Simulation summary

According to DFT-PBEsol, step B, running along a close-packed row and exposing a triangular microfacet, on the titanium-terminated (111) surface of TiN (titanium nitride) (Fm-3m, #225) (unreconstructed single-layer step, vicinal (331) surface, terrace width 6.0 Å, second most stable edge termination in PBEsol at mid-range chemical potentials, lowest-coordinated atom Ti (CN 2), deficit of 0.33 N atoms per period relative to bulk and terraces, for the Ti atom with CN 2 (cutoff 2.53 Å)) has an outward displacement from the bulk position normal to the vicinal surface of -0.18 angstrom, an average change from bulk in the lengths of bonds to neighboring atoms of -6.3 % and a centre of gravity of the occupied d states referenced to the Fermi energy of -2.00 eV.